First-principles data

TlV5Se8 in Cm | r2SCAN | VBM-referenced center of mass of the occupied Se 4p partial DOS -3.29 eV
Rb2NaTl3Br6 in C2/m | r2SCAN+rVV10 | VBM-referenced center of mass of the occupied Br 4p partial DOS -1.34 eV
CsKSiTe2Se in C2/m | r2SCAN+rVV10 | VBM-referenced center of mass of the occupied Te 5s partial DOS -10.28 eV | number of 5p electrons per tellurium atom in filled states 4.7 | VBM-referenced center of mass of the occupied Te 5p partial DOS -1.64 eV | number of 4p electrons per selenium atom in filled states 4.9 | VBM-referenced center of mass of the occupied Se 4p partial DOS -1.66 eV
BaSr2Ge3S9 in P-1 | r2SCAN+rVV10 | VBM-referenced center of mass of the occupied S 3p partial DOS -1.95 eV
CdThI6 in P-31m | r2SCAN+rVV10 | VBM-referenced center of mass of the occupied I 5p partial DOS -1.41 eV
Tl2AgCaCl5 in Cmc21 | r2SCAN+rVV10 | VBM-referenced center of mass of the occupied Cl 3p partial DOS -2.38 eV
CsGaAsH in P3m1 | r2SCAN+rVV10 | VBM-referenced center of mass of the occupied As 4s partial DOS -9.79 eV | number of 4p electrons per arsenic atom in filled states 3.9 | VBM-referenced center of mass of the occupied As 4p partial DOS -1.56 eV | number of 1s electrons per hydrogen atom in filled states 1.3 | VBM-referenced center of mass of the occupied H 1s partial DOS -3.89 eV
Cs2Pb2SeS2 in C2/m | r2SCAN+rVV10 | VBM-referenced center of mass of the occupied Se 4p partial DOS -1.35 eV | number of 3p electrons per sulfur atom in filled states 4.9 | VBM-referenced center of mass of the occupied S 3p partial DOS -1.90 eV
LiSr2LaTe4 in P2/m | r2SCAN+rVV10 | VBM-referenced center of mass of the occupied Te 5p partial DOS -1.46 eV
BaLaAgSe3 in Cmcm | r2SCAN+rVV10 | VBM-referenced center of mass of the occupied La 4f partial DOS -1.05 eV | number of 4p electrons per selenium atom in filled states 5.0 | VBM-referenced center of mass of the occupied Se 4p partial DOS -1.83 eV
Tl2MnGeBr6 in R-3 | r2SCAN+U+rVV10 | VBM-referenced center of mass of the occupied Ge 4s partial DOS -6.28 eV | number of 4p electrons per germanium atom in filled states 1.6 | number of 4p electrons per bromine atom in filled states 5.4 | VBM-referenced center of mass of the occupied Br 4p partial DOS -2.30 eV
CsIn5Br6 in C2/m | r2SCAN+rVV10 | VBM-referenced center of mass of the occupied Br 4p partial DOS -3.04 eV
KTlHg2Cl8 in P-1 | r2SCAN+rVV10 | VBM-referenced center of mass of the occupied Hg 5d partial DOS -5.35 eV | number of 3p electrons per chlorine atom in filled states 5.5 | VBM-referenced center of mass of the occupied Cl 3p partial DOS -1.42 eV
Ba2MnHfSe5 in Cmc21 | r2SCAN+rVV10 | VBM-referenced center of mass of the occupied Se 4p partial DOS -2.11 eV
RbMgAcCl6 in P-31c | r2SCAN+rVV10 | VBM-referenced center of mass of the occupied Cl 3p partial DOS -0.87 eV
TlH2I4 in P1 | r2SCAN+rVV10 | VBM-referenced center of mass of the occupied I 5p partial DOS -1.56 eV
Rb2LiLuCl6 in Fm-3m | r2SCAN+rVV10 | VBM-referenced center of mass of the occupied Cl 3p partial DOS -1.27 eV
MnNpCl5 in C2/c | r2SCAN+U | VBM-referenced center of mass of the occupied Cl 3p partial DOS -3.20 eV
CsLa2CuTeS3 in Cmcm | r2SCAN+rVV10 | VBM-referenced center of mass of the occupied S 3p partial DOS -2.53 eV
LiInAs in P-3m1 | r2SCAN | VBM-referenced center of mass of the occupied As 4p partial DOS -2.98 eV
Ba4In2Se2S5 in P4/mbm | r2SCAN+rVV10 | VBM-referenced center of mass of the occupied Se 4p partial DOS -1.83 eV | number of 3p electrons per sulfur atom in filled states 5.2 | VBM-referenced center of mass of the occupied S 3p partial DOS -1.49 eV
Ba2LaAg5Se6 in C2/m | r2SCAN+rVV10 | VBM-referenced center of mass of the occupied La 4f partial DOS -1.42 eV | number of 4p electrons per selenium atom in filled states 5.0 | VBM-referenced center of mass of the occupied Se 4p partial DOS -2.45 eV
K2BiAuCl6 in P1 | r2SCAN+rVV10 | VBM-referenced center of mass of the occupied Au 5d partial DOS -1.68 eV | number of 3p electrons per chlorine atom in filled states 5.5 | VBM-referenced center of mass of the occupied Cl 3p partial DOS -2.10 eV
Rb3Tl3CdBr8 in R-3m | r2SCAN+rVV10 | VBM-referenced center of mass of the occupied Cd 4d partial DOS -7.20 eV | number of 4p electrons per bromine atom in filled states 5.6 | VBM-referenced center of mass of the occupied Br 4p partial DOS -1.35 eV
Fr2PbTe2 in Ibam | r2SCAN+rVV10 | VBM-referenced center of mass of the occupied Te 5p partial DOS -1.47 eV
MnNpI6 in P-31m | r2SCAN+U+rVV10 | VBM-referenced center of mass of the occupied I 5p partial DOS -1.63 eV
LiAgPuCl6 in P-31c | r2SCAN+U | VBM-referenced center of mass of the occupied Cl 3p partial DOS -2.21 eV
Ba3SiAs4 in Pnma | r2SCAN+rVV10 | VBM-referenced center of mass of the occupied As 4p partial DOS -1.66 eV
Cs2PbCl6 in Fm-3m | r2SCAN+rVV10 | VBM-referenced center of mass of the occupied Cl 3p partial DOS -0.98 eV
hexagonal Ge2Sb2Te5 | r2SCAN+rVV10 | VBM-referenced center of mass of the occupied Sb 5p partial DOS -4.23 eV | number of 5s electrons per tellurium atom in filled states 1.8 | VBM-referenced center of mass of the occupied Te 5s partial DOS -11.50 eV | number of 5p electrons per tellurium atom in filled states 4.2 | VBM-referenced center of mass of the occupied Te 5p partial DOS -3.04 eV
Fr2LiInSb2 in Ibam | r2SCAN+rVV10 | VBM-referenced center of mass of the occupied Sb 5p partial DOS -1.47 eV
TlHgAuS2 in P2/c | r2SCAN+rVV10 | VBM-referenced center of mass of the occupied Au 5d partial DOS -3.97 eV | number of 3p electrons per sulfur atom in filled states 4.8 | VBM-referenced center of mass of the occupied S 3p partial DOS -3.19 eV